According to r2SCAN meta-GGA, a NiSi₂/ZnS(001) stack has an interfacial energy of 0.519 J/m2. At the r2SCAN meta-GGA level, a Ru/InAs(110) stack shows an interfacial energy of 1.20 J/m2. According to r2SCAN meta-GGA, a PtSi/ZnS(110) stack has an interfacial energy of 0.969 J/m2. According to r2SCAN meta-GGA, Gd on InAlAs2(001) has an interfacial energy of -3.51 J/m2. According to r2SCAN meta-GGA, a Cd/InGaP₂(001) stack has an interfacial energy of 0.517 J/m2. According to r2SCAN meta-GGA, Bi on Ge(111) has an interfacial energy of 0.362 J/m2. According to r2SCAN meta-GGA, NbB2 on BeTe(001) has an interfacial energy of 1.39 J/m2. According to r2SCAN meta-GGA, a LuSi/Si(001) stack has an interfacial energy of 1.15 J/m2. At the r2SCAN meta-GGA level, a Ni/BeTe(001) stack shows an interfacial energy of 1.34 J/m2. At the r2SCAN meta-GGA level, a Zr₅Ge₃/Ge(111) stack shows an interfacial energy of 0.836 J/m2. At the r2SCAN meta-GGA level, NbSi2 on CdTe(110) shows an interfacial energy of 1.44 J/m2. According to r2SCAN meta-GGA, a La/CdTe(001) stack has an interfacial energy of -2.86 J/m2. According to r2SCAN meta-GGA, a Mo/CdTe(110) stack has an interfacial energy of 1.49 J/m2. At the r2SCAN meta-GGA level, a MoSi₂/InGaP₂(001) stack shows an interfacial energy of 1.71 J/m2. At the r2SCAN meta-GGA level, an In/AlGaAs₂(110) stack shows an interfacial energy of 0.249 J/m2. According to r2SCAN meta-GGA, an AuAl₂/In₂AsP(001) stack has an interfacial energy of 0.703 J/m2. According to r2SCAN meta-GGA, a Nb/BeTe(001) stack has an interfacial energy of 0.764 J/m2. According to r2SCAN meta-GGA, a ZrSi/AlAs(001) stack has an interfacial energy of 0.943 J/m2. According to r2SCAN meta-GGA, an YAs/CdSe(10-10) stack has an interfacial energy of -0.862 J/m2. According to r2SCAN meta-GGA, a ZrSi₂/AlSb(001) stack has an interfacial energy of 0.664 J/m2. According to r2SCAN meta-GGA, a HfSi/Ga₂AsP(001) stack has an interfacial energy of 0.873 J/m2. At the r2SCAN meta-GGA level, an Al/CdTe(110) stack shows an interfacial energy of 0.811 J/m2. According to r2SCAN meta-GGA, Au on CdS(10-10) has an interfacial energy of 0.776 J/m2. According to r2SCAN meta-GGA, an YSi/CdS(0001) stack has an interfacial energy of -2.17 J/m2.